Calculated properties

According to PBE0-D3(BJ)//ωB97X-D3(BJ), the reactant complex of the gas-phase protolysis Cu(acac)2 + H2O2 → Cu(acac)(OOH) + Hacac (doublet; Hacac: acetylacetone (enol), acac: acetylacetonate) (remark: not checked against measurements) has an enthalpy at 298 K relative to the separated reactants of -39.6 kJ/mol.
At the ωB97M-V//ωB97X-D3(BJ) level, the pre-reaction complex of the gas-phase protolysis AlCl₃ + HBr → AlBrCl₂ + HCl (singlet state) (remark: not checked against measurements) shows an enthalpy at 298 K relative to the separated reactants of -34.1 kJ/mol.